Simulation summary

compound; system; theory; remark; d(Cl–Hf) [Å]; height above the topmost non-hydrogen atom of the adsorbate-free surface [Å]
bare Pt(111); Cl atom (bonded to Hf) of intact adsorbed HfCl4, coverage 0.94 per nm²; r2SCAN+rVV10; -; 2.33; 4.1
bare In0.5Ga0.5As(110); "Cl atom (bonded to Hf; one of 2 alike) of intact adsorbed HfCl4, coverage 0.69 per nm²"; r2SCAN+rVV10; the alloy is an ordered stand-in; 2.37; 2.5